Simulation summary

Q: What does r2SCAN+rVV10 give for initially bare 4H-SiC(112̄0) slab + 14.9 Cl nm⁻² (1.07 nm² slab cell) (remark: a rebuilt layer, which a real surface needn't reach; from a provisional projection)?
A: The mean Cl-Si ICOHP (added Cl bonded to 1 Si) is -7.75 eV and the mean Cl-Si bond order ICOBI (added Cl bonded to 1 Si) is 0.90.